compound & system & method & remark & result \\
\hline
gaseous Pt(CO)2(OH2)⁻ & doublet, in loosely held pieces, anion of: aquadicarbonylplatinum & ωB97X-D3(BJ) & - & shortest platinum–carbon distance 1.888 Å \\
gaseous Pt(allyl)2⁻ & doublet, rearranged, anion of: bis(allyl)platinum & ωB97X-D3(BJ) & the ion is at best metastable & shortest platinum–carbon distance 2.049 Å \\
gaseous Pt(MeCp)⁻ & singlet, rearranged, anion of: (methylcyclopentadienyl)platinum & ωB97X-D3(BJ) & - & shortest platinum–carbon distance 2.003 Å \\
gaseous Pt(C2H4)(CO)3 & - & PBE0-D3(BJ) & - & shortest Pt–C bond distance between the central atom and a ligand 1.922 Å; maximum Pt-C distance between the central atom and its ligands 2.317 Å; q_IAO of the central Pt 0.81 e; central-atom Pt charge from Bader charge analysis 0.30 e \\
gaseous Pt(MeCp)Me3⁻ & doublet, rearranged, anion of: trimethyl(methylcyclopentadienyl)platinum & ωB97X-D3(BJ) & - & shortest platinum–carbon distance 2.064 Å \\
gaseous Pt(MeCp) & name: (methylcyclopentadienyl)platinum & ωB97X-D3(BJ) & - & shortest Pt–C bond length (central atom to ligand) 2.073 Å; maximum centre-to-ligand Pt–C distance 3.281 Å \\
gaseous PtCp2 & - & PBE0-D3(BJ) & - & shortest Pt–C bond distance between the central atom and a ligand 2.103 Å; maximum Pt-C distance between the central atom and its ligands 2.766 Å; q_IAO of the central Pt 0.63 e; central-atom Pt charge from Bader charge analysis 0.28 e \\